First-principles data

When YCoGe2 (Cmcm, no. 63) (r2SCAN cell and atomic positions, with b > a > c) is calculated with LAK + Boltzmann transport with a constant mean free path (remark: not checked against measurements), the transverse orbital magnetoresistance Δρ/ρ (averaged over three axes, with field times mean free path at 100 T nm) is 1.4 %, the transverse orbital magnetoresistance Δρ/ρ (averaged over three axes, with field times mean free path at 1000 T nm) is 36 %, the longitudinal orbital magnetoresistance Δρ/ρ (averaged over three axes, with field times mean free path at 100 T nm) is 0.72 % and the longitudinal orbital magnetoresistance Δρ/ρ (averaged over three axes, with field times mean free path at 1000 T nm) is 18 %. We ran r2SCAN with spin–orbit coupling + Boltzmann transport with a constant mean free path on Sc3OsC4 (C2/m, no. 12) (r2SCAN-optimized geometry with lattice parameters b < c < a) (remark: not checked against measurements) and found that its transverse orbital magnetoresistance Δρ/ρ (averaged over three axes, with field times mean free path at 100 T nm) is 1.4 %, its transverse orbital magnetoresistance Δρ/ρ (averaged over three axes, with field times mean free path at 1000 T nm) is 53 %, its longitudinal orbital magnetoresistance Δρ/ρ (averaged over three axes, with field times mean free path at 100 T nm) is 0.67 % and its longitudinal orbital magnetoresistance Δρ/ρ (averaged over three axes, with field times mean free path at 1000 T nm) is 17 %. We ran r2SCAN with spin–orbit coupling + Boltzmann transport with a constant mean free path on LuAu2 (I4/mmm, no. 139) (r2SCAN-optimized geometry) (remark: not checked against measurements) and found that its transverse orbital magnetoresistance Δρ/ρ (averaged over three axes, with field times mean free path at 100 T nm) is 0.49 %, its transverse orbital magnetoresistance Δρ/ρ (averaged over three axes, with field times mean free path at 1000 T nm) is 19 %, its longitudinal orbital magnetoresistance Δρ/ρ (averaged over three axes, with field times mean free path at 100 T nm) is 0.26 % and its longitudinal orbital magnetoresistance Δρ/ρ (averaged over three axes, with field times mean free path at 1000 T nm) is 11 %. When CaRhIn4 (Pmma) (r2SCAN structure, axes b < c < a) is calculated with r2SCAN + Boltzmann transport with a constant mean free path (remark: not checked against measurements), the transverse orbital magnetoresistance Δρ/ρ (averaged over three axes, with field times mean free path at 100 T nm) is 1.4 %, the transverse orbital magnetoresistance Δρ/ρ (averaged over three axes, with field times mean free path at 1000 T nm) is 40 %, the longitudinal orbital magnetoresistance Δρ/ρ (averaged over three axes, with field times mean free path at 100 T nm) is 0.54 % and the longitudinal orbital magnetoresistance Δρ/ρ (averaged over three axes, with field times mean free path at 1000 T nm) is 9.7 %. We ran HSE06 + Boltzmann transport with a constant mean free path on CaGe (Cmcm, no. 63) (r2SCAN cell and atomic positions, with b > a > c) (remark: not checked against measurements) and found that its transverse orbital magnetoresistance Δρ/ρ (averaged over three axes, with field times mean free path at 100 T nm) is 0.63 %, its transverse orbital magnetoresistance Δρ/ρ (averaged over three axes, with field times mean free path at 1000 T nm) is 32 %, its longitudinal orbital magnetoresistance Δρ/ρ (averaged over three axes, with field times mean free path at 100 T nm) is 0.21 % and its longitudinal orbital magnetoresistance Δρ/ρ (averaged over three axes, with field times mean free path at 1000 T nm) is 6.2 %. When Ca5Pt3 (I4/mcm, no. 140) (r2SCAN-optimized geometry) is calculated with r2SCAN + Boltzmann transport with a constant mean free path (remark: not checked against measurements), the transverse orbital magnetoresistance Δρ/ρ (averaged over three axes, with field times mean free path at 100 T nm) is 2.9 %, the transverse orbital magnetoresistance Δρ/ρ (averaged over three axes, with field times mean free path at 1000 T nm) is 86 %, the longitudinal orbital magnetoresistance Δρ/ρ (averaged over three axes, with field times mean free path at 100 T nm) is 1.2 % and the longitudinal orbital magnetoresistance Δρ/ρ (averaged over three axes, with field times mean free path at 1000 T nm) is 26 %. When MoAl5 (P6322, no. 182) (r2SCAN-optimized geometry) is calculated with HSE06 + Boltzmann transport with a constant mean free path (remark: not checked against measurements), the transverse orbital magnetoresistance Δρ/ρ (averaged over three axes, with field times mean free path at 100 T nm) is 0.65 %, the transverse orbital magnetoresistance Δρ/ρ (averaged over three axes, with field times mean free path at 1000 T nm) is 20 %, the longitudinal orbital magnetoresistance Δρ/ρ (averaged over three axes, with field times mean free path at 100 T nm) is 0.17 % and the longitudinal orbital magnetoresistance Δρ/ρ (averaged over three axes, with field times mean free path at 1000 T nm) is 6.6 %. When LaGa6 (P4/nbm, no. 125) (r2SCAN-optimized geometry) is calculated with r2SCAN with spin–orbit coupling + Boltzmann transport with a constant mean free path (remark: not checked against measurements), the transverse orbital magnetoresistance Δρ/ρ (averaged over three axes, with field times mean free path at 100 T nm) is 4.1 %, the transverse orbital magnetoresistance Δρ/ρ (averaged over three axes, with field times mean free path at 1000 T nm) is 97 %, the longitudinal orbital magnetoresistance Δρ/ρ (averaged over three axes, with field times mean free path at 100 T nm) is 0.43 % and the longitudinal orbital magnetoresistance Δρ/ρ (averaged over three axes, with field times mean free path at 1000 T nm) is 5.6 %.